| crystal | symmetry | system | functional | remark | substitution energy [eV] |
|---|---|---|---|---|---|
| Sr6SeTe5 | C2/m | I substituting for Te (site 1 of 3), 1 in 15 | r2SCAN+D3(BJ) | doubtful | 0.58 |
| SnPSe3 | P21/c | Si substituting for Sn, 1 in 8 | r2SCAN | - | 1.37 |